ωB97M-V without VV10//ωB97X-D3(BJ) predicts that gaseous Nb(NtBu)Br (name: bromo(tert-butylimido)niobium) has a dipole moment of 3.20 D.

scalar-relativistic r2SCAN gives the Fe + Ga system (two neutral atoms in free space) (lowest state identified, negative values mean the gallium end is negative) a dipole moment with the atoms 2 Å apart of -0.81 D and a dipole moment with the atoms 2.2 Å apart of -0.78 D.

ωB97X-D3(BJ) predicts that gaseous MoO2(OSiH2OSiH2OH)Br has a dipole moment of 3.94 D.

ωB97M-V without VV10//ωB97X-D3(BJ) predicts that gaseous AlMe3(OMe2) (name: (dimethyl ether)trimethylaluminium) has a dipole moment of 4.60 D.

ωB97M-V without VV10//ωB97X-D3(BJ) predicts that gaseous Re(NMe2) (name: (dimethylamido)rhenium) has a dipole moment of 0.81 D.

ωB97M-V without VV10//ωB97X-D3(BJ) gives gaseous RuS3 (name: ruthenium trisulfide) a dipole moment of 0.00 D.

ωB97X-D3(BJ) gives gaseous Mo(NHSi(OSiH3)3)(OH)Cl4 a dipole moment of 5.05 D.

ωB97X-D3(BJ) predicts that gaseous triplet CuH(SiH3)Cl (remark: a species has a lower, rearranged form; a species is a high-lying triplet, not what would really form) has a dipole moment of 3.44 D.

scalar-relativistic r2SCAN gives the Rb + Tc system (two neutral atoms in free space) (lowest state identified, negative values mean the technetium end is negative) a dipole moment with the atoms 0.8 Å apart of -0.91 D, a dipole moment with the atoms 0.9 Å apart of 0.18 D, a dipole moment with the atoms 1 Å apart of 0.25 D, a dipole moment with the atoms 1.1 Å apart of -0.21 D, a dipole moment with the atoms 1.2 Å apart of 0.16 D and a dipole moment with the atoms 1.3 Å apart of 0.15 D.

PBE0-D3(BJ) gives gaseous Pt(MeCp)HMe2 a dipole moment of 1.98 D, an E_HOMO of -6.33 eV, a computed ε_LUMO − ε_HOMO of 5.94 eV, a zero-point vibrational energy of 509.5 kJ/mol, a standard molar entropy at 298 K of 449 J/(mol K) and a strongest infrared absorption peak, harmonic wavenumber of 2371 cm^-1.

ωB97M-V without VV10//ωB97X-D3(BJ) predicts that gaseous NMe3 (name: trimethylamine) has a dipole moment of 0.57 D and an electronic contribution to the mean static polarizability of 7.69 Å3.

PBE0-D3(BJ) gives gaseous AsH2(NH2) a dipole moment of 1.23 D, an E_HOMO of -7.53 eV, a computed ε_LUMO − ε_HOMO of 6.96 eV, a zero-point vibrational energy of 109.4 kJ/mol, a standard molar entropy at 298 K of 273 J/(mol K) and a strongest infrared absorption peak, harmonic wavenumber of 2118 cm^-1.